Compound, Symmetry, Case, Functional, Result
Mo1 O8 Si1 Y2, "I-4, no. 82", -, HSE06, calculated band gap 3.86 eV
silicon diselenide (SiSe2), "I-42d, no. 122", +1.2% biaxial strain in the (001) plane, r2SCAN, strain normal to the (001) plane -1.280 %